Calculated properties

Within rev-vdW-DF2, the band of the bend of OH bonded to Si (the higher in wavenumber of 2 such; one mode per cell) at the reacting site before the step O-Ru(EtCp)* + N2H4 → O-Ru(NHNH2)* + EtCpH (earlier: Ru(EtCp)(dmpd) binds at O-H and loses dmpd as Hdmpd; dmpd = 2,4-dimethylpentadienyl) on hydroxylated (101) face of α-cristobalite SiO2 with 4.9 OH nm⁻² present as single silanols (1.6 nm² supercell) (remark: such values missed their lab check in r2SCAN+rVV10) is found to have a harmonic frequency of 1041 cm⁻¹.